Calculated properties

Task: estimate the r2SCAN result for a hafnium–oxygen divacancy (V$_{Hf}$–V$_{O}$) in m-HfO$_{2}$ (remark: v_Hf(-4) may not be converged).
Answer: pair binding energy (positive = bound) for V$_{Hf}$′′′′ + V$_{O}^{••}$ ⇌ (V$_{Hf}$-V$_{O}$)′′ 3.36 eV and pair binding energy (positive = bound) for V$_{Hf}$′′′′ + V$_{O}^{•}$ ⇌ (V$_{Hf}$-V$_{O}$)′′′ 1.92 eV

Q: What does HSE06 give for a Ge-on-Ga substitution adjacent to an In-on-Ga substitution (Ge$_{Ga}$–In$_{Ga}$) in beta-Ga$_{2}$O$_{3}$ (space group C2/m, No. 12)?
A: The pair binding energy (positive = bound) for Fermi level at the host's own trapped hole's level is 0.03 eV, the pair binding energy (positive = bound) for Fermi level in the middle of the gap is 0.03 eV, the pair binding energy (positive = bound) for Fermi level at the conduction band minimum is 0.03 eV and the pair binding energy (positive = bound) for neutral pair from neutral constituents is 0.03 eV.

Q: What does HSE06 give for a Si-on-Hf substitution adjacent to a native O interstitial (Si$_{Hf}$–O$_{i}$) in HfO$_{4}$Zr (space group Pc, No. 7) (an ordered alloy)?
A: The pair binding energy (positive = bound) for Fermi level in the middle of the gap is 0.96 eV and the pair binding energy (positive = bound) for neutral pair from neutral constituents is 0.91 eV.

Task: estimate the HSE06 result for a C-on-O substitution adjacent to a Zr-on-Al substitution (C$_{O}$–Zr$_{Al}$) in alpha-Al$_{2}$O$_{3}$.
Answer: pair binding energy (positive = bound) for C$_{O}^{••}$ + Zr$_{Al}^{•}$ ⇌ (C$_{O}$-Zr$_{Al}$)$^{•••}$ -0.31 eV, pair binding energy (positive = bound) for C$_{O}^{•}$ + Zr$_{Al}^{•}$ ⇌ (C$_{O}$-Zr$_{Al}$)$^{••}$ 0.10 eV, pair binding energy (positive = bound) for C$_{O}^{×}$ + Zr$_{Al}^{•}$ ⇌ (C$_{O}$-Zr$_{Al}$)$^{•}$ 0.42 eV, pair binding energy (positive = bound) for C$_{O}$′ + Zr$_{Al}^{•}$ ⇌ (C$_{O}$-Zr$_{Al}$)$^{×}$ 1.23 eV and pair binding energy (positive = bound) for C$_{O}$′′ + Zr$_{Al}^{•}$ ⇌ (C$_{O}$-Zr$_{Al}$)′ 2.08 eV